{"formula": "triclinic SrLa15Ni8O32", "sg": "P1", "case": "element: O, face: (0 0 1)", "xc": "r²SCAN+U", "energy of a vacancy of O in a face [eV]": 3.09}